Calculated properties

Ba-substituted perovskite SrTiO3 (4 Ba on Sr sites per 8 formula units), one quasi-random cell, (110) film clamped to the lattice of SrRuO3, space group Ama2, pseudocubic axes a ≤ b by PBEsol on r2SCAN+rVV10 geometries (remark: not checked against measurements; functionals give different space groups; for one orientation of the dopants) => mean Born effective charge of Sr along a 2.59 e, mean Born effective charge of Sr along b 2.59 e, mean Born effective charge of Sr along c 2.57 e, mean Born effective charge of Ba along a 2.78 e, mean Born effective charge of Ba along b 2.78 e, mean Born effective charge of Ba along c 2.76 e